{"compound": "aqueous-phase oxidation of Ga(OH)₂(H₂O)-PH₂ (a model cluster for GaP) with Cl₂ at the Ga-P bond", "system": "3 additional explicit water molecules, 1 M etchant, stepwise oxidation", "method": "ωB97M-V/SMD//B3LYP-D4", "remark": "this method missed its lab check; includes the metal's uptake of water; the metal may hold too few waters", "Gibbs free energy of the reactant complex relative to the separated reactants at 25 °C [kJ/mol]": 4.7, "Gibbs energy of the first intermediate relative to the separated reactants (with the bond whole and no new group other than water on the metal after the oxidant has split, 25 °C) [kJ/mol]": -201.7, "Gibbs energy of the second intermediate relative to the separated reactants (with the bond whole and no new group other than water on the metal after the oxidant has split, 25 °C) [kJ/mol]": -222.2, "Gibbs energy of the third intermediate relative to the separated reactants (with the bond whole and a new group other than water on the metal after the oxidant has split, 25 °C) [kJ/mol]": -234.5, "fourth transition-state free energy with respect to infinitely separated reactants (gallium–phosphorus bond cleavage, 25 °C) [kJ/mol]": -228.2, "ΔGPC relative to isolated reactants (T = 25 °C) [kJ/mol]": -339.5}
{"compound": "O-site N dopant in amorphous InGaZnO (In/Ga/Zn = 4/1/1)", "system": "total charge 0, r(N–In) = 2.08 Å, 2.21 Å, 2.22 Å", "method": "DFT (r2SCAN)", "remark": "a learned potential made the glass", "QTAIM charge of that N atom [e]": -1.11}
{"compound": "dissociative ionization of gaseous InH(OH)₂ to InH(OH)⁺ + OH + 2e⁻ by electron impact", "method": "r2SCAN-D4//ωB97X-D3(BJ)", "remark": "not checked against measurements", "thermochemical threshold Eth(0 K) [eV]": 10.80}
{"compound": "amorphous In-Ga-Zn oxide (In:Ga:Zn = 1:2:1)", "system": "H that isn't a hydroxyl's at an O vacancy holding one H (charge 0; with one electron trapped on metals)", "method": "DFT (r2SCAN)", "remark": "not checked against measurements; a learned potential made the glass; such forms are almost never the stable ones; some sites may ionize in a larger cell", "average isotropic ¹H hyperfine coupling constant over 13 sites [MHz]": 44, "lowest isotropic hyperfine constant of ¹H across 13 sites [MHz]": 7, "maximum isotropic ¹H hyperfine coupling constant over 13 sites [MHz]": 147, "1σ width of the distribution of ¹H isotropic hyperfine couplings over 13 sites [MHz]": 43, "isotropic ¹H hyperfine coupling (mean over the 4 sites where it's bonded to 1 Ga) [MHz]": 27, "isotropic ¹H hyperfine coupling (mean over the 3 sites where it's bonded to 1 In and 1 Ga) [MHz]": 68}
{"compound": "aqueous-phase [Fe(NH₂O)(H₂O)₅]2+", "system": "octahedral, sextet, ligand bound by 1 O on N; ligand, in any protonation state: hydroxylamine", "method": "ωB97M-V/SMD//B3LYP-D4 with 12 explicit outer waters", "remark": "a ligand is largely a radical, so the oxidation state is only formal", "total intrinsic atomic orbital (IAO) charge on the outer waters [e]": 0.49}
{"compound": "bare Cu(111) slab", "system": "reaction C6H6N* + NH3 → aniline + NH2* at a full inhibitor layer of aniline (bound by aniline → C6H6N* + ½ H2; 5.4 per nm²), 1.48 nm² surface unit cell, gas-phase pressure of 10 Pa", "method": "transition-state theory on r2SCAN+rVV10", "remark": "this method missed its lab check on layers' densities and losses; the reference surface relaxed to a lower form", "Ea(from adsorbed state, 250 °C) in the Arrhenius rate law [eV]": 0.79, "lg(A/s⁻¹) for the forward reaction of the adsorbed reactant, T = 250 °C": 14.3, "common logarithm of the forward reaction rate coefficient (per second, from the adsorbed state) at 250 °C": 6.6, "decadic logarithm of the reverse reaction rate constant, k in s⁻¹, at 250 °C": 4.1, "activation energy from the local Arrhenius slope for gaseous product desorption at 250 °C [eV]": 0.57, "log10 A (s⁻¹) for desorption of the gaseous product at 250 °C": 17.6}
{"compound": "non-crystalline In-Zn oxide of metal composition In:Zn = 1:3", "system": "nearest metal to an H on metal at an O vacancy holding one H (charge -1; with two electrons trapped on metals)", "method": "HSE06 ΔSCF on r2SCAN geometries", "remark": "not checked against measurements; a learned potential made the glass; without the cell's charged background, about 0.2 eV higher per unit of positive charge; most sites may ionize in a larger cell; some sites include a lasting rearrangement of the glass; most sites are probably less stable than at charge +1", "avg. ΔBE(Zn 2p) (8 Zn sites, vs. mean Zn BE of the defect-free film) [eV]": 0.09, "lowest Zn 2p chemical shift from the mean zinc binding energy in the defect-free film (8 sites where the atom is zinc) [eV]": -0.30, "highest zinc 2p binding-energy shift among the 8 sites occupied by zinc, with that element's mean in the defect-free film taken as zero [eV]": 0.62}
{"compound": "stack of two antiparallel SnS₂ monolayers slipping from the AbC AcB to the AbC BaC stacking sequence", "system": "atomic planes listed from the bottom, A/B/C for anions and a/b/c for cations", "method": "DFT (LDA)", "remark": "not checked against measurements; the LDA lacks long-range dispersion", "interlayer BE [meV Å⁻²]": 10.85}
{"compound": "gas-phase reaction SbMeCl2 → SbCl2 + Me", "method": "ωB97M-V//PBE0-D3(BJ)", "bond dissociation enthalpy (BDE) at 298 K [kJ/mol]": 247.5, "Gibbs free energy change of the reaction at 298 K and 1 bar [kJ/mol]": 202, "Gibbs free energy change of the reaction at 500 K and 1 bar [kJ/mol]": 171, "Gibbs free energy change of the reaction at 700 K and 1 bar [kJ/mol]": 140}
{"compound": "polar orthorhombic (Pca21) Hf0.5Zr0.5O2 with La on 6.25% of the cation sites, compensating vacancies on 1.56% of the O sites and uncompensated vacancies on 1.56% of the O sites", "system": "stress-free, one quasi-random Hf15Zr15La2O62 cell", "method": "hybrid DFT (HSE06)", "remark": "not checked against measurements", "average clamped static dielectric constant": 24.0, "⟨ε∞⟩": 4.76, "static dielectric constant along the long a axis at fixed strain": 20.7, "static dielectric constant along b at fixed strain": 25.2, "static k value along the polar c axis at fixed strain": 26.1}
{"compound": "bare rutile SnO2(110)", "system": "ordered monolayer of the thiol C12H26S (R-SH → RS* + H*, R = dodecyl, H* on a surface anion)", "method": "rev-vdW-DF2", "remark": "this kind of calculation missed its lab check; sensitive to the slab's thickness; at one density or more, the slab's gap closes, so charge may pass between its sides", "coverage Γ of lowest E per molecule (tested at 2.33, 3.11 and 4.66) [molecules/nm²]": 2.33}
{"compound": "free pair of neutral chromium and arsenic atoms", "system": "lowest state identified, spin-unrestricted SCF", "method": "scalar-relativistic MP2", "remark": "unlike r2SCAN's", "excess of α over β electrons at an interatomic distance of 1.2 Å": 3, "excess of α over β electrons at an interatomic distance of 1.3 Å": 3}
{"compound": "gaseous NbO", "system": "name: niobium monoxide", "method": "ωB97X-D3(BJ)", "net Hirshfeld charge on the Nb atom [e]": 0.41, "net Hirshfeld charge on the O atom [e]": -0.41, "Hirshfeld atomic spin population of niobium": 3.05, "Hirshfeld atomic spin population of oxygen": -0.05}
{"compound": "reaction 3 MoO2Br2(g) + 4 CO(g) → Mo(s) + 2 MoOBr3(g) + 4 CO2(g)", "method": "ωB97M-V with measured sublimation enthalpies", "remark": "this method missed its lab check", "ΔH(298 K) of reaction [eV]": -3.58}
{"compound": "freestanding (001)-oriented HfO₂ thin film 6 cation layers thick, cut from the ferroelectric orthorhombic Pca2_1 phase", "system": "polar axis along c, 1×2 supercell, 1 O²⁻ transferred from the negative to the positive surface per 52 Å²", "method": "r2SCAN on r2SCAN+rVV10 geometries", "remark": "not checked against measurements", "surface energy (mean of both faces) [J m-2]": 2.1, "ΔE_tot w.r.t. the bulk P21/c phase [meV per cation]": 621.6, "total energy of the corresponding bulk phase relative to the bulk m-phase (P21/c) [meV per cation]": 61.7, "E_vac(P+ face) − E_vac(P− face) [eV]": -0.52}
{"compound": "adsorbed TiF₄ on clean Pnma NiSi(010), with b the shortest cell edge", "system": "undissociated, 0.89 molecules/nm²", "method": "r2SCAN+rVV10", "remark": "partly dissociated, with a bond stretched by over 18%; the thin slab distorts; the surface is metastable, as it has a lower form", "Q_Bader(adsorbate), net [e]": -1.16, "Δφ upon adsorption [eV]": 0.27, "absolute net spin population of the adsorbate from Hirshfeld analysis [Bohr magnetons]": 0.75}